Calculated properties

TiSi₂ (010) in Fddd, outer planes as cut: Ti/Si/Si/Ti at depths of 0.0/0.7/1.4/2.1 Å, axes: 4.8 × 8.3 × 8.5 Å / RPBE//rev-vdW-DF2 (remark: not checked against measurements) / workfunction 3.06 eV [expt.: TiSi2 (Fddd): work function = 4 eV]
beta-Si₃N₄, substitutional As impurity at the N site (AsN), at the N site with 3 Si neighbors (average distance 1.74 Å), spin moment 1 μB in the +1 charge state and 0 μB in the 0 charge state, with the +1 charge state in a metastable structure / r²SCAN (remark: one charge is never the lowest (negative U); from an extrapolated curve; such values missed their lab check) / structural relaxation energy of the q = +1 state from the atomic positions of the q = 0 state 0.80 eV / Huang-Rhys parameter for charge state +1, from the relaxed geometry of charge state 0 18
the gas-phase ion-pair formation e⁻ + OsCl → Os⁺ + Cl⁻ + e⁻ / CCSD(T)//ωB97X-D3(BJ) (remark: not checked against measurements; includes a large, rough spin-orbit shift) / thermochemical threshold at 0 K 8.20 eV
Hf₀.₅Zr₀.₅O₂ (polar orthorhombic, Pca2_1) co-doped with Al on 12.5% and Si on 6.25% of cation sites, with charge-compensating vacancies on 3.12% of the O sublattice, no applied stress, one SQS realization with cell contents Hf₁₃Zr₁₃Al₄Si₂O₆₂ / r2SCAN+rVV10 (remark: the polar phase is strongly distorted) / cell volume normalised by the number of cation sites 32.63 Å^3 / mean polar displacement of the anions from their fluorite sites 0.162 Å